{"compound": "Al₃O₃N glass", "system": "one He atom, at one cell's bottleneck, in a ring of 5 Al, 1 N and 4 O atoms, centred 0.96 Å from the nearest atom of the undisturbed glass, closest contact He to Al 2.10 Å, at the transition state", "method": "r²SCAN+rVV10", "remark": "a learned potential made the glass; bonds of the glass change", "Bader charge on He [e]": -0.05, "Δr_max of the host atoms [Å]": 1.61, "E_strain (glass) [eV]": 0.77, "strain energy remaining after removal of the gas [eV]": 0.59}
{"compound": "gas-phase reaction MoO2Br2 + Si(OSiH3)3 → MoOBr2 + Si(O)(OSiH3)3", "system": "second reactant: a molecular model of an E′ centre, which is a threefold Si with an unpaired electron; surface modeled: silica", "method": "collision-limit rate theory on CCSD(T)//ωB97X-D3(BJ)", "remark": "not checked against measurements; no saddle was found, and the real rate may be far lower; the pair has a much lower bound form, so the molecule may stay on the site instead; the pair may be trapped as a complex", "upper bound on log10(k∞/cm³ molecule⁻¹ s⁻¹) at 100 °C": -22.5, "upper bound on log10(k∞/cm³ molecule⁻¹ s⁻¹) at 200 °C": -19.5, "upper bound on log10(k∞/cm³ molecule⁻¹ s⁻¹) at 300 °C": -17.5, "upper bound on log10(k∞/cm³ molecule⁻¹ s⁻¹) at 400 °C": -16.1}
{"compound": "CNH adsorbate on an ε-TaN(101̄1) slab with N termination", "method": "rev-vdW-DF2", "nearest surface Ta distance from adsorbate C [Å]": 2.15, "nearest surface Ta distance from adsorbate N [Å]": 2.18, "internal C-N bond length of the adsorbate [Å]": 1.43, "internal N-H bond length of the adsorbate [Å]": 1.03}
{"compound": "beta-Si₃N₄", "system": "vacancy–germanium complex (v_N–Ge_Si), charge -2, spin 1/2, on the N site with 3 Si at a mean 1.74 Å, about Cs symmetry, nucleus: N with 2 Si at 1.66 to 1.67 Å and 1 Ge at 2.15 Å, 2.15 Å from the atom with the most spin, mean of 2 alike", "method": "r²SCAN on HSE06 geometries", "remark": "in a test radical the isotropic part was over 25% off the all-electron value", "isotropic hyperfine parameter A_iso of ¹⁴N [MHz]": 40.1, "axial part b of the ¹⁴N hyperfine interaction (A∥ = a_iso + 2b) [MHz]": 4.13}
{"compound": "gas-phase reaction [Ba(NMe2)2]2 → 2 Ba(NMe2)2", "method": "PBE0-D3(BJ)", "remark": "not checked against measurements", "Δ_dissH(298 K) [kJ mol⁻¹]": 204.1, "reaction entropy at 298 K and 1 bar [J/(mol K)]": 197}
{"compound": "loss of one H atom from adsorbed CH₃CH₂CO to the Co(0001) surface, leaving CH₃CHCO* and H*", "method": "optB88-vdW//rev-vdW-DF2", "remark": "not checked against measurements", "energy change of the surface reaction, each species adsorbed on its own [eV]": 0.14}
{"compound": "LaRu2Al2B", "space_group": "P4/mmm", "system": "r2SCAN structure", "method": "r²SCAN with spin–orbit coupling", "vF (Fermi-surface average) [×10⁵ m/s]": 4.53}
{"compound": "CNH₂ adsorbed on Ni-terminated δ-Ni₂Si(100) (axes b < a < c)", "method": "rev-vdW-DF2", "net atoms-in-molecules (AIM) charge of the adsorbate [e]": -0.85, "work function change upon adsorption at one adsorbate per 1.05 nm² [eV]": -0.80, "highest adsorbate normal-mode frequency (harmonic approximation) [cm^-1]": 3439}
{"compound": "Mo5Si3", "space_group": "I4/mcm", "system": "(110) surface, outer planes as cut: Mo2/Si/Mo2/Mo2Si2 at depths of 0.0/0.1/1.0/2.4 Å, axes: 9.7 × 9.7 × 4.9 Å", "method": "r²SCAN+rVV10//rev-vdW-DF2", "remark": "not checked against measurements", "work function φ [eV]": 4.57}
{"compound": "amorphous HfO2 with 6.7 OH per nm², carrying the product of O-H* + RuO4 → O-RuO3(OH)*", "system": "reaction RuO3(OH)* + H2 → (RuO3(OH)·H2)* (with its H-H bond parted), surface cell area 1.19 nm²", "method": "HSE06-D3(BJ)//r²SCAN+rVV10", "remark": "not checked against measurements; one patch of a glass that a learned potential made", "barrier height measured from the adsorbed state [eV]": 0.11, "ETS relative to the separated reactants [eV]": -0.04, "E(adsorbed products) − E(separated reactants) [eV]": -4.52}
{"compound": "splitting of Ge(OH)₂F-OGe(OH)₃ (GeO₂ model cluster) at the Ge–O bond by H₂O₂ (its O–O bond remaining unbroken) under aqueous conditions", "system": "explicit solvation by 3 further H2O, 1 mol dm⁻³ etchant, by an associative mechanism", "method": "LC-ωPBE-D3(BJ)/SMD//B3LYP-D4", "remark": "this method missed its lab check", "Δ‡G at 25 °C (greatest increase from the reactants or any preceding local minimum) [kJ mol⁻¹]": 46.2, "log10 k (Eyring, per bond, k in s⁻¹, 25 °C, 1 M etchant)": 4.7}
{"compound": "tetragonal (P42/nmc) Hf₀.₅Zr₀.₅O₂ co-doped with La on 6.25% and Al on 6.25% of the cation sites, with compensating vacancies on 3.12% of the O sites", "system": "relaxed lattice parameters and positions (zero stress), one Hf₁₄Zr₁₄La₂Al₂O₆₂ SQS, no configurational averaging", "method": "HSE06", "remark": "not checked against measurements; the tetragonal cell is distorted, and is tetragonal only on average", "theoretical energy band gap (counting any defect levels) [eV]": 5.63}
{"compound": "gas-phase dissociation Sn(OH)(OiPr)⁺ → Sn(OH)⁺ + OiPr", "method": "ωB97M-V//ωB97X-D3(BJ)", "remark": "not checked against measurements", "E_diss at 0 K [eV]": 1.47}
{"compound": "corundum (Al₂O₃)", "system": "ruthenium replacing aluminum (Ru_Al), charge -1, defect conc. 1E20 cm-3, w/o free-carrier scattering", "method": "HSE06 (partly with r²SCAN force constants) + T-matrix and Boltzmann transport", "remark": "the same calculation in r2SCAN missed its lab check on dopants that give free carriers; the defect's scattering is probably a little low", "mode-averaged phonon-defect scattering rate at 2 THz with only the interatomic force constants (IFCs) perturbed [ns⁻¹]": 0.40, "mode-averaged phonon-defect scattering rate at 3 THz with only the interatomic force constants (IFCs) perturbed [ns⁻¹]": 2.1, "mode-averaged phonon-defect scattering rate at 4 THz with only the interatomic force constants (IFCs) perturbed [ns⁻¹]": 7.2, "mode-averaged phonon-defect scattering rate at 6 THz with only the interatomic force constants (IFCs) perturbed [ns⁻¹]": 42, "mode-averaged phonon-defect scattering rate at 8 THz with only the interatomic force constants (IFCs) perturbed [ns⁻¹]": 69, "mode-averaged phonon-defect scattering rate at 12 THz with only the interatomic force constants (IFCs) perturbed [ns⁻¹]": 120}
{"compound": "gaseous Ru(SiH3)2(dmbd)(CO)2", "system": "dmbd: 2,3-dimethylbutadiene", "method": "ωB97X-D3(BJ)", "total dipole moment [D]": 4.96}
{"compound": "a-InGaZnO (In:Ga:Zn = 1:4:1)", "system": "O atom (bonded to 3 Ga; 2.94 Å from the defect) at an O vacancy (charge +2; the missing O was bonded to 1 In and 2 Ga; nearest metals In at 2.2 Å, Ga at 2.7 Å, Ga at 2.8 Å, In at 3.3 Å and Ga at 3.5 Å)", "method": "r2SCAN", "remark": "not checked against measurements; a learned potential made the glass; without the cell's charged background, about 0.2 eV higher per unit of positive charge; with the core hole its sign may differ", "initial-state chemical shift of the O 1s binding energy from its mean in the defect-free film [eV]": 0.47, "initial-state oxygen 1s core-electron binding energy minus that of the same atom without the defect [eV]": 0.05}